Formula	Symmetry	Case	Theory	Remark	Result
Li₂RaGeSe₄	I4̄2m	point defect V_Ra⁰, 32-site supercell	MS-PBEl	doubtful	total magnetization of the cell 1.926 μ_B
Cs2AgCl7	C2/m	neutral Cl vacancy (4-fold site), 30-atom cell	GGA-PBEsol	-	total magnetization of the cell 0.997 μ_B; largest atomic spin magnetic moment 0.107 μ_B
cubic In₂Ge₂O₇	-	point defect Hg_In, 1-in-8 replacement	r²SCAN	-	total magnetization of the cell 1 μ_B; largest atomic spin magnetic moment 0.122 μ_B
beta-InSe	-	point defect Ir_In, 1-in-16 replacement	LDA	doubtful	total magnetization of the cell 0.222 μ_B; largest atomic spin magnetic moment 0.100 μ_B
stishovite (SiO₂)	-	point defect Na_Si, 1-in-16 replacement	r2SCAN+D3(BJ)	doubtful: the moment doesn't fit the electron count, so bands are partly filled on this k-mesh	total magnetization of the cell 2.33 μ_B; largest atomic spin magnetic moment 0.275 μ_B
LiBaInCl₆	P312	point defect Se_Cl, with 5.56% selenium	MVS	-	total magnetization of the cell 1.022 μ_B; largest atomic spin magnetic moment 0.555 μ_B
La2MoO6	P21/c	neutral La vacancy, 36-atom cell	r²SCAN	-	total magnetization of the cell 3 μ_B; largest atomic spin magnetic moment 0.784 μ_B
In₃Se₂S	P3m1	point defect V_In⁰ (site 1 of 6), 36-site supercell	rVV10	doubtful: the moment doesn't fit the electron count, so bands are partly filled on this k-mesh	total magnetization of the cell 0.556 μ_B; largest atomic spin magnetic moment 0.065 μ_B